| formula | space group | system | method | moment within spheres of topmost atoms (Cu) [μB] |
|---|---|---|---|---|
| Cu3Mo2O9 | P-1 | (0 1 0) face, O termination above O and Mo | DFT-r2SCAN | 0.53 |